| Compound | Symmetry | System | Theory | Remark | Result |
|---|---|---|---|---|---|
| WPt3Cu2 | P4/mmm | - | r²SCAN | - | N(E) within ~0.2 eV of EF 0.546 states/eV per atom |
| NbRu3Ge2 | P4/mmm | (110) surface, 8.5 Å film | r²SCAN+D3(BJ)+SOC | - | N(E) within ~0.2 eV of EF 0.412 states/eV per atom |
| Ag4CuIn3 | P3m1 | (11-20) surface, 7.7 Å film | HSE06 | doubtful | N(E) within ~0.2 eV of EF 0.317 states/eV per atom |
| TaWMo2 | Immm | - | LDA | - | N(E) within ~0.2 eV of EF 0.429 states/eV per atom; Fermi-surface average of vF 7.596 10⁵ m/s |
| Ni2InSn2 | - | slab cut parallel to the (100) plane, ~9 Å thick ({100} of the parent tetragonal lattice), outermost Sn replaced by Si | HISS+SOC | - | N(E) within ~0.2 eV of EF 0.338 states/eV per atom |
| MgZr2Pt | P4mm | (110) surface, 9.4 Å film | mBEEF | - | N(E) within ~0.2 eV of EF 0.807 states/eV per atom |
| CoNi2InSb | P-6m2 | (11-20) facet, 8.2-Å-thick slab | r²SCAN+rVV10 | - | N(E) within ~0.2 eV of EF 0.632 states/eV per atom; spin polarization near the Fermi level -17.58 %; largest local magnetic moment (spin contribution) 1.576 μ_B |
| MgV5Ru6 | - | slab cut parallel to the (001) plane, ~13 Å slab cut parallel to the {110} planes of the cubic parent structure | vdW-DF3-opt1 | - | N(E) within ~0.2 eV of EF 0.922 states/eV per atom |